Computed values

With r2SCAN+rVV10, we obtain for Zn$_{3}$Te$_{2}$Se in Cc, #9 a mass per unit volume of 5.62 g/cc, a signed distance to the hull of all other phases (positive above) of 13 meV/atom and a cohesive energy of 2.75 eV per atom. Calculations on Cu$_{6}$GaO$_{8}$ in Fm-3m, #225 with r2SCANh yield a mass per unit volume of 5.28 g/cc and a signed distance to the hull of all other phases (positive above) of 101 meV/atom. With r2SCAN meta-GGA, we obtain for the (111) surface of LaNiAg in Cmcm (no spin) a surface energy per unit area of 0.88 J m⁻². Calculations on the (001) surface plane of Nb$_{2}$Pt in P4$_{2}$/mnm, #136 with r2SCAN meta-GGA yield an E$_{vac}$ − E$_{F}$ of 4.03 eV. With r2SCAN meta-GGA, we obtain for RhPt$_{2}$ in Immm, #71 a largest local moment of 1.15 μB, a μ$_{0M}$ of 0.53 T, a magnitude of the spin polarisation P at the Fermi energy of 2 % and a FM stabilisation energy against the most favourable competing order of 38 meV per magnetic atom. With r2SCAN meta-GGA, we obtain for TaPd$_{12}$In$_{3}$ in Cmmm, #65 a ΔH$_{f}$ of -0.53 eV per atom. In experiments on Hf (P63/mmc), the work function is 3.65 eV (value at 0 K, vacuum thermionic emission). With r2SCAN meta-GGA, we obtain for the (11-21) surface plane of hcp hafnium an E$_{vac}$ − E$_{F}$ of 3.41 eV. With DFT (PBEsol), we obtain for Sc$_{4}$HfN$_{4}$ in R-3m, #166 a ΔH$_{f}$ of -1.86 eV per atom. Calculations on Sr$_{3}$GeS$_{4}$ in Pmn2$_{1}$, #31 with HSE06 hybrid DFT yield a calculated smallest direct gap of 2.77 eV and a calculated SOC-corrected band gap of 2.76 eV. Calculations on the (111) surface plane of La$_{3}$Au$_{3}$Bi$_{4}$ in I-43d, #220 with r2SCAN meta-GGA yield a surface energy per unit area of 0.87 J m⁻². Calculations on BaSn$_{2}$Br$_{6}$ in P-31m, #162 with HSE06+D3 yield a calculated VBM–CBM gap of 3.32 eV. With r2SCAN+D4, we obtain for Au$_{3}$F$_{8}$ in P2$_{1}$/c, #14 (remark: the magnetic order is undecided) a magnetic moment of 0.09 Bohr magnetons per atom.